Calculations on the gas-phase reaction InHEt2 → InHEt + Et with PBE0-D3(BJ) (remark: not checked against measurements) yield an enthalpy of bond dissociation at 298 K of 230.3 kJ mol⁻¹ and a reaction entropy at a temperature of 298 K and a pressure of 1 bar of 183 J/(mol K).

With r2SCAN-D4//PBE0-D3(BJ), we obtain for the gas-phase reaction SbH2I → SbH2 + I an enthalpy of bond dissociation at 298 K of 204.4 kJ mol⁻¹.